Calculated properties

Within HSE06 on r2SCAN geometries, a Zn atom (bonded to 5 O at 1.91 to 2.31 Å) in amorphous indium gallium zinc oxide with an atomic ratio of In:Ga:Zn = 3:1:2 (defect-free, melt-quenched sample 1) (remark: such values missed their lab check; a learned potential made the glass; the sign means little, as η is near 1) is found to have a ⁶⁷Zn quadrupole coupling C_Q (eQV_zz/h) of 15.8 MHz.